First-principles data

r2SCAN run on amorphous indium gallium zinc oxide with an atomic ratio of In:Ga:Zn = 4:2:3, O atom (bonded to 3 In and 1 Ga; to 2 In and 1 Ga without the defect; 3.74 Å from the defect) at an O vacancy holding one H (charge -1; as H on metal; the missing O was bonded to 2 In and 1 Ga; nearest metals In at 1.8 Å, In at 1.8 Å, Ga at 2.1 Å, In at 3.1 Å and Ga at 3.2 Å) (remark: such values missed their lab check; a learned potential made the glass; it may ionize in a larger cell; metals trap two of the electrons, and in HSE06 such forms are almost never as stable as charge +1) finished: ¹⁷O quadrupolar coupling constant C_Q = 4.04 MHz, asymmetry parameter η of the electric field gradient tensor = 0.72
r2SCAN run on amorphous indium gallium zinc oxide with an atomic ratio of In:Ga:Zn = 3:2:1, O atom (bonded to 2 In and 1 Ga; 2.63 Å from the defect) at an O vacancy with one H 6.8 Å away (charge +1; as H on metal; the missing O was bonded to 2 In, 1 Ga and 1 Zn; the metals nearest to the vacant site are Zn at 1.9 Å, In at 1.9 Å, Ga at 2.3 Å, In at 2.5 Å and In at 3.4 Å) (remark: such values missed their lab check; a learned potential made the glass; includes a lasting rearrangement of the glass) finished: ¹⁷O quadrupolar coupling constant C_Q = 5.28 MHz, asymmetry parameter η of the electric field gradient tensor = 0.77
HSE06 on r²SCAN geometries run on amorphous indium gallium zinc oxide with an atomic ratio of In:Ga:Zn = 10:1:1, O atom (neighbours Ga at 1.85 Å (which has 4 O), Zn at 1.96 Å (4 O), In at 2.17 Å (6 O), In at 2.43 Å (4 O); 3.01 Å from the defect) at an O vacancy with one H 2.5 Å away (charge -1; as H on metal; the missing O was bonded to 3 In and 1 Ga; the metals nearest to the vacant site are Ga at 1.6 Å, In at 2.1 Å, In at 2.2 Å, In at 2.4 Å and In at 3.6 Å) (remark: such values missed their lab check; a learned potential made the glass; the structure isn't a minimum in HSE06; metals trap two of the electrons, and in HSE06 such forms are almost never as stable as charge +1) finished: ¹⁷O quadrupolar coupling constant C_Q = 2.29 MHz, asymmetry parameter η of the electric field gradient tensor = 0.39
LAK on r²SCAN geometries run on amorphous InGaZnO₄ cooled from the melt at 3 K/ps, O atom (bonded to 2 Ga and 1 Zn; 2.61 Å from the defect) at an O vacancy holding one H (charge -1; as H on metal; the missing O was bonded to 2 Ga and 2 Zn; nearest metals Ga at 1.6 Å, Zn at 1.7 Å, Zn at 2.0 Å, Ga at 2.5 Å and Zn at 3.4 Å) (remark: such values missed their lab check; a learned potential made the glass; it may ionize in a larger cell; metals trap two of the electrons, and in HSE06 such forms are almost never as stable as charge +1) finished: ¹⁷O quadrupolar coupling constant C_Q = 3.65 MHz
HSE06 on r²SCAN geometries run on amorphous In-Ga mixed oxide with a molar In-to-Ga ratio of 1:5, O atom (bonded to 3 Ga; 3.14 Å from the defect) at interstitial H (charge -1; as a hydroxyl; nearest metals Ga at 2.4 Å, Ga at 2.7 Å, In at 2.7 Å, Ga at 2.8 Å and In at 3.2 Å) (remark: such values missed their lab check; a learned potential made the glass; it may ionize in a larger cell; metals trap two of the electrons, and in HSE06 such forms are almost never as stable as charge +1) finished: ¹⁷O quadrupolar coupling constant C_Q = 4.46 MHz
HSE06 on r²SCAN geometries run on amorphous In-Ga mixed oxide with a molar In-to-Ga ratio of 1:1, O atom (bonded to 3 In and 1 Ga; 3.20 Å from the defect) at an O vacancy holding one H (charge +1; as H on metal; the missing O was bonded to 1 In and 2 Ga; nearest metals Ga at 1.6 Å, In at 2.2 Å, Ga at 2.8 Å, In at 3.4 Å and Ga at 3.6 Å) (remark: such values missed their lab check; a learned potential made the glass; includes a lasting rearrangement of the glass) finished: ¹⁷O quadrupolar coupling constant C_Q = -2.55 MHz
HSE06 on r²SCAN geometries run on amorphous In-Zn mixed oxide with a molar In-to-Zn ratio of 5:1, O atom (bonded to 4 In; to 3 In without the defect; 3.42 Å from the defect) at interstitial H (charge -1; as a hydroxyl; nearest metals Zn at 2.4 Å, In at 2.6 Å, In at 2.6 Å, In at 2.7 Å and In at 2.9 Å) (remark: such values missed their lab check; a learned potential made the glass; metals trap two of the electrons, and in HSE06 such forms are almost never as stable as charge +1; includes a lasting rearrangement of the glass; the sign means little, as η is near 1) finished: ¹⁷O quadrupolar coupling constant C_Q = 2.73 MHz
r2SCAN run on amorphous In-Ga-Zn oxide (In:Ga:Zn = 4:1:1), O atom (bonded to 2 In and 1 Ga; 3.17 Å from the defect) at interstitial H (charge -1; as a hydroxyl; nearest metals Ga at 2.5 Å, Ga at 2.5 Å, In at 2.6 Å, In at 2.7 Å and In at 2.8 Å) (remark: such values missed their lab check; a learned potential made the glass; the structure isn't a minimum in HSE06; metals trap two of the electrons, and in HSE06 such forms are almost never as stable as charge +1) finished: ¹⁷O quadrupolar coupling constant C_Q = 5.23 MHz, asymmetry parameter η of the electric field gradient tensor = 0.60
r²SCAN with semicore states run on amorphous Ga2O3, O atom (bonded to 3 Ga at 1.86 to 1.95 Å), defect-free, quenched sample 7 (remark: such values missed their lab check; a learned potential made the glass) finished: ¹⁷O quadrupolar coupling constant C_Q = 5.08 MHz
HSE06 on r²SCAN geometries run on amorphous Ga-Zn oxide (Ga:Zn = 1:2), O atom (bonded to 2 Ga and 2 Zn; 3.99 Å from the defect) at interstitial H (charge +1; as a hydroxyl; nearest metals Zn at 2.4 Å, Zn at 2.5 Å, Ga at 2.6 Å, Zn at 2.7 Å and Ga at 3.4 Å) (remark: such values missed their lab check; a learned potential made the glass; includes a lasting rearrangement of the glass) finished: ¹⁷O quadrupolar coupling constant C_Q = -2.89 MHz
r2SCAN run on amorphous In-Zn mixed oxide with a molar In-to-Zn ratio of 1:2, O atom (bonded to 4 Zn; 3.42 Å from the defect) at interstitial H (charge +1; as a hydroxyl; nearest metals Zn at 2.3 Å, Zn at 2.4 Å, Zn at 2.5 Å, In at 2.6 Å and Zn at 2.7 Å) (remark: such values missed their lab check; a learned potential made the glass; includes a lasting rearrangement of the glass) finished: ¹⁷O quadrupolar coupling constant C_Q = 2.16 MHz, asymmetry parameter η of the electric field gradient tensor = 0.50
LAK on r²SCAN geometries run on amorphous indium gallium zinc oxide with an atomic ratio of In:Ga:Zn = 2:1:2, O atom (bonded to 1 In and 3 Zn; 2.96 Å from the defect) at two interstitial H from a split H2 (charge 0; as one H on metal and a hydroxyl; the metals nearest to either H are Zn at 1.6 Å, In at 2.7 Å, In at 2.8 Å, Zn at 2.8 Å and In at 3.1 Å) (remark: such values missed their lab check; a learned potential made the glass; the sign means little, as η is near 1) finished: ¹⁷O quadrupolar coupling constant C_Q = -3.15 MHz
r2SCAN run on amorphous indium gallium zinc oxide with an atomic ratio of In:Ga:Zn = 1:4:1, O atom (bonded to 1 In, 1 Ga and 2 Zn; 3.74 Å from the defect) at interstitial H (charge +1; as a hydroxyl; nearest metals Ga at 2.3 Å, Ga at 2.6 Å, In at 2.7 Å, Zn at 3.0 Å and Ga at 3.2 Å) (remark: such values missed their lab check; a learned potential made the glass) finished: ¹⁷O quadrupolar coupling constant C_Q = -2.13 MHz, asymmetry parameter η of the electric field gradient tensor = 0.62
LAK on r²SCAN geometries run on amorphous Ga-Zn mixed oxide with a molar Ga-to-Zn ratio of 2:1, O atom (bonded to 2 Ga and 1 Zn; 3.50 Å from the defect) at an O vacancy with one H 3.5 Å away (charge -1; as H on metal; the missing O was bonded to 2 Ga and 1 Zn; the metals nearest to the vacant site are Ga at 1.3 Å, Ga at 1.8 Å, Zn at 2.1 Å, Ga at 3.2 Å and Ga at 3.5 Å) (remark: such values missed their lab check; a learned potential made the glass; metals trap two of the electrons) finished: ¹⁷O quadrupolar coupling constant C_Q = 2.83 MHz
r2SCAN run on amorphous In-Zn oxide (In:Zn = 2:1), O atom (bonded to 3 In; 1.84 Å from the defect) at an O vacancy holding two H (charge +2; as one H on metal and a hydroxyl; the missing O was bonded to 4 In; nearest metals In at 2.1 Å, In at 2.3 Å, In at 2.3 Å, In at 2.7 Å and Zn at 3.7 Å) (remark: such values missed their lab check; a learned potential made the glass) finished: ¹⁷O quadrupolar coupling constant C_Q = 4.70 MHz, asymmetry parameter η of the electric field gradient tensor = 0.36
HSE06 on r²SCAN geometries run on amorphous indium gallium zinc oxide with an atomic ratio of In:Ga:Zn = 3:1:1, O atom (bonded to 1 In and 3 Zn; 3.93 Å from the defect) at an O vacancy with one H 3.6 Å away (charge -1; as H on metal; the missing O was bonded to 2 In and 1 Zn; the metals nearest to the vacant site are In at 1.6 Å, In at 2.1 Å, In at 2.2 Å, Zn at 2.6 Å and Zn at 3.1 Å) (remark: such values missed their lab check; a learned potential made the glass; it may ionize in a larger cell; metals trap two of the electrons, and in HSE06 such forms are almost never as stable as charge +1; the sign means little, as η is near 1) finished: ¹⁷O quadrupolar coupling constant C_Q = -2.54 MHz